First-principles data

r²SCAN+rVV10 gives Pd$_{2}$Ba$_{3}$P$_{3}$ [Cmcm, #63] an interband contribution to ε$_{2}$ at 0.5 eV of 9.8, an interband contribution to ε$_{2}$ at 0.75 eV of 3.8, an interband contribution to ε$_{2}$ at 1 eV of 5.1, an interband contribution to ε$_{2}$ at 1.25 eV of 11, an interband contribution to ε$_{2}$ at 1.5 eV of 10 and an interband contribution to ε$_{2}$ at 2 eV of 7.2.
r2SCAN predicts that YZrW4 [F-43m] has an interband contribution to ε$_{2}$ at 3 eV of 17 and an interband contribution to ε$_{2}$ at 5 eV of 10.
r2SCAN predicts that CuNi$_{4}$Y$_{2}$As$_{3}$ [P$\bar{4}$m2, #115] has an interband contribution to ε$_{2}$ at 0.5 eV of 71, an interband contribution to ε$_{2}$ at 0.75 eV of 39, an interband contribution to ε$_{2}$ at 1 eV of 26, an interband contribution to ε$_{2}$ at 1.25 eV of 22, an interband contribution to ε$_{2}$ at 1.5 eV of 19 and an interband contribution to ε$_{2}$ at 2 eV of 12.
r²SCAN+rVV10 predicts that Sn$_{2}$CuBaSe$_{4}$ [Cmcm, #63] has an interband contribution to ε$_{2}$ at 3 eV of 19 and an interband contribution to ε$_{2}$ at 5 eV of 9.7.